Simulation summary

## (1 0 0) holmium nickel oxide surface (Pnma), 2 O termination above Ho
r2SCAN meta-GGA results
tensile surface stress τ averaged over in-plane directions: 1.3 N/m

## (10-11) NiCu surface (P6_3/mmc), half a layer of Cu termination above Ni
r2SCAN meta-GGA results
tensile surface stress τ averaged over in-plane directions: 1.6 N/m

## (10-14) TmFe2O4 surface (R-3m), O termination above FeO
r2SCAN meta-GGA results
tensile surface stress τ averaged over in-plane directions: 0.0 N/m

## C54 TiGe2 (Fddd), (001) surface, ending in TiGe2 over TiGe2
r2SCAN meta-GGA results
tensile surface stress τ averaged over in-plane directions: 3.1 N/m

## (10-11) LiFe6Ge4 surface (R-3m), half a layer of Li termination above FeGe
r2SCAN meta-GGA results
tensile surface stress τ averaged over in-plane directions: 1.8 N/m

## (0001) vanadium digermanide surface (P6_222), VGe2 termination above VGe2
r2SCAN meta-GGA results
tensile surface stress τ averaged over in-plane directions: 1.2 N/m

## Hf3TiN4 (R-3m), (0001) surface, ending in half a plane of Hf over N, Hf and N
r2SCAN meta-GGA results
tensile surface stress τ averaged over in-plane directions: 1.4 N/m

## (0 0 1) In2SnSe surface (I-42d), half a layer of In termination above SnSe
r2SCAN+rVV10 results
tensile surface stress τ averaged over in-plane directions: 0.5 N/m

## (01-12) Cs3(B12H12)Br surface (R-3m), half a layer of Cs termination above 2 H
r2SCAN meta-GGA results
tensile surface stress τ averaged over in-plane directions: 0.0 N/m

## Ba13Ca2 (P-1), (023) surface, ending in Ba13Ca2 over Ba13Ca2
r2SCAN meta-GGA results
tensile surface stress τ averaged over in-plane directions: 0.0 N/m

## As2TeSe2 (C2/m), (001) surface, ending in As over Se and Te
r2SCAN+rVV10 results
tensile surface stress τ averaged over in-plane directions: 0.2 N/m

## In (Fm-3m), (110) surface, ending in In over In
r2SCAN meta-GGA results
tensile surface stress τ averaged over in-plane directions: 0.5 N/m

## TiP-type HfP (P63/mmc), (10-10) surface, ending in P (out of Hf2P) over 2 Hf (out of Hf2P) and 2 P
r2SCAN meta-GGA results
tensile surface stress τ averaged over in-plane directions: 0.9 N/m

## (0 0 1) MnAl2 surface (Cmcm), MnAl2 termination above MnAl2
r2SCAN meta-GGA results
tensile surface stress τ averaged over in-plane directions: 2.0 N/m

## (1 0 1) LuTiSi surface (P4/nmm), half a layer of Si termination above Ti
r2SCAN meta-GGA results
tensile surface stress τ averaged over in-plane directions: 1.0 N/m

## (1 3 0) BaLaAuTe2S surface (Cmcm), Au termination above S
r2SCAN+rVV10 results
tensile surface stress τ averaged over in-plane directions: 0.3 N/m

## (1 0 1) Cs2Li2GeO4 surface (P-1), Li termination above 2 Cs
r2SCAN meta-GGA results
tensile surface stress τ averaged over in-plane directions: 0.5 N/m

## (1 1 0) Dy2Au2In surface (P4/mbm), half a layer of In termination above Dy
r2SCAN meta-GGA results
tensile surface stress τ averaged over in-plane directions: 0.6 N/m

## (1 1 0) TaFeRu2 surface (Fm-3m), TaFeRu2 termination above TaFeRu2
r2SCAN meta-GGA results
tensile surface stress τ averaged over in-plane directions: 3.5 N/m

## Y2Mn2B2C (C2/m), (20-1) surface, ending in B over Mn
r2SCAN meta-GGA results
tensile surface stress τ averaged over in-plane directions: -0.4 N/m

## SrSeO3 (P21/m), (001) surface, ending in O over Se
r2SCAN meta-GGA results
tensile surface stress τ averaged over in-plane directions: 0.8 N/m

## (0 1 0) orthorhombic Cu2MnGeS4 surface, 2 S termination above 2 Cu
r2SCAN meta-GGA results
tensile surface stress τ averaged over in-plane directions: 0.1 N/m

## (0001) Sn4As3 surface (R-3m), Sn termination above As
r2SCAN+rVV10 results
tensile surface stress τ averaged over in-plane directions: 1.2 N/m

## ZrCo4Zn (F-43m), (110) surface, ending in half a plane of Co over ZrCo2Zn
r2SCAN meta-GGA results
tensile surface stress τ averaged over in-plane directions: 2.2 N/m

## YRu2P2 (I4/mmm), (001) surface, ending in half a plane of Y over P
r2SCAN meta-GGA results
tensile surface stress τ averaged over in-plane directions: 1.3 N/m

## (1 0 1) Fe5Al2Si surface (I4/mmm), half a layer of Fe termination above Fe and Al
r2SCAN meta-GGA results
tensile surface stress τ averaged over in-plane directions: 1.5 N/m

## (1 1 0) Mg6Si2N surface (Fm-3m), half a layer of Mg termination above Mg2Si2N
r2SCAN meta-GGA results
tensile surface stress τ averaged over in-plane directions: -0.3 N/m

## Sc2HfN2 (R-3m), (10-11) surface, ending in half a plane of Hf over Sc
r2SCAN meta-GGA results
tensile surface stress τ averaged over in-plane directions: 0.8 N/m

## (0 1 0) La2NiRhZn4 surface (Amm2), La2NiRhZn4 termination above La2NiRhZn4
r2SCAN meta-GGA results
tensile surface stress τ averaged over in-plane directions: 1.2 N/m

## BaY2S3 (P-3m1), (10-12) surface, ending in S over Y
r2SCAN meta-GGA results
tensile surface stress τ averaged over in-plane directions: 1.3 N/m

## (1 1 0) terbium hexaboride surface (Pm-3m), half a layer of TbB2 termination above 2 B
r2SCAN meta-GGA results
tensile surface stress τ averaged over in-plane directions: 1.7 N/m

## Cs2SiAs2 (Ibam), (110) surface, ending in Cs over As
r2SCAN+rVV10 results
remark: The ionisation energy lies outside the usual range, so it may be wrong
tensile surface stress τ averaged over in-plane directions: 0.2 N/m